Computed values

CaGeTe$_{2}$ (space group No. 166), carriers: holes, per-atom: 0.1 / DFT-r2SCAN / superconducting temperature with 0.1 holes per atom in r2SCAN 2.8 K / superconducting temperature by anisotropic theory with 0.1 holes per atom in r2SCAN 3.0 K / electron-phonon coupling λ with 0.1 holes per atom in r2SCAN 0.65 / logarithmic mean energy of the phonons that couple with 0.1 holes per atom in r2SCAN 8.9 meV
Ag2HgGeSe4 (space group I-4), carriers: holes, per-atom: 0.1 / DFT-r2SCAN / superconducting temperature with 0.1 holes per atom in r2SCAN 1.2 K / superconducting temperature by anisotropic theory with 0.1 holes per atom in r2SCAN 1.3 K / electron-phonon coupling λ with 0.1 holes per atom in r2SCAN 0.56 / logarithmic mean energy of the phonons that couple with 0.1 holes per atom in r2SCAN 6.8 meV
Cu$_{2}$GeTeS$_{2}$ (space group No. 9), carriers: holes, per-atom: 0.1 / DFT-r2SCAN / superconducting temperature with 0.1 holes per atom in r2SCAN 0.0 K / superconducting temperature by anisotropic theory with 0.1 holes per atom in r2SCAN 0.0 K / electron-phonon coupling λ with 0.1 holes per atom in r2SCAN 0.31 / logarithmic mean energy of the phonons that couple with 0.1 holes per atom in r2SCAN 12.3 meV